First-principles data

Task: estimate the PET-MAD-S 1.6+D3(BJ) (machine-learned potential) result for Ga3Te2Se (Cm, No. 8).
Answer: average volume per atom 28.7 Å³/atom

Q: What does DFT-PBEsol give for Pt2Co5Ni (Immm)?
A: The density is 13.08 g cm⁻³, the mean distance to the closest neighbouring atom is 2.539 Å, the lattice constant a is 5.079 Å, the cell parameter along the b axis is 5.176 Å, the c-axis lattice parameter is 7.179 Å and the mean Ni–neighbor distance (12 nearest neighbors) is 2.555 Å.

Q: What does optB88-vdW give for a sheet of HfZrSe2Te2 (Pm) (2 layers)?
A: The work function φ is 4.48 eV.

Task: estimate the PBE+D3(BJ) result for a sheet of NbBiC2 (R3m, No. 160) (1 layer thick) (remark: doubtful).
Answer: valence band maximum below the vacuum level 5.77 eV